Computed values

rhombohedral ordered Hf$_{0.25}$Zr$_{0.75}$SeH$_2$ (R3m, rhombohedral) by TASK -> m$_h$* (harmonic average over directions) 4.078 mₑ
monoclinic ZrInF$_5$ (Cm, monoclinic) by r2SCAN (remark: doubtful) -> m$_h$* (harmonic average over directions) 1.439 mₑ
rhombohedral Zn$_3$SrHg$_4$O$_8$ (R-3m, rhombohedral) by r2SCAN -> m$_h$* (harmonic average over directions) 1.259 mₑ, E$_{mix}$ (ref. HgZnO$_2$ and HgSrO$_2$, both R-3m) 61.35 meV per atom
BeOsSi (I4mm) by SG4 -> m$_h$* (harmonic average over directions) 0.313 mₑ, shear modulus (VRH average) 205.1 GPa, VRH-averaged elastic modulus E 487.5 GPa, c$_{11}$ 489.2 GPa, c$_{12}$ 143.1 GPa
BaPb2Nb2O8 (R3m) by TM -> m$_h$* (harmonic average over directions) 1.104 mₑ
orthorhombic ordered CaPb$_2$TeSe$_{1.5}$S$_{0.5}$ (Pmmm, orthorhombic) by r2SCAN (remark: doubtful) -> m$_h$* (harmonic average over directions) 0.168 mₑ
monoclinic RuOsP$_4$ (P2/m, monoclinic) by BLYP -> m$_h$* (harmonic average over directions) 0.380 mₑ
cubic Mg$_3$CaF$_8$ (Pm-3m, cubic) by r2SCAN -> m$_h$* (harmonic average over directions) 1.854 mₑ
monoclinic ordered InSbSe$_{0.75}$S$_{0.25}$ (Cm, monoclinic) by r2SCAN+D3(BJ) -> m$_h$* (harmonic average over directions) 0.829 mₑ, E$_{mix}$ (ref. InSbSe and InSbS, both Pm) -0.592 meV per atom
triclinic GaB$_4$As$_2$P$_2$Sb (P1, triclinic) by HSE06 -> m$_h$* (harmonic average over directions) 0.257 mₑ, E$_{mix}$ (ref. GaB$_4$P$_4$Sb and GaB$_4$As$_4$Sb, both I-4) 2.878 meV per atom
Al5As2Sb3 (Cm) by r2SCAN -> m$_h$* (harmonic average over directions) 0.234 mₑ
tetragonal ordered Cs$_{0.5}$K$_{0.5}$SrBi (P4mm, tetragonal) by r2SCAN -> m$_h$* (harmonic average over directions) 0.754 mₑ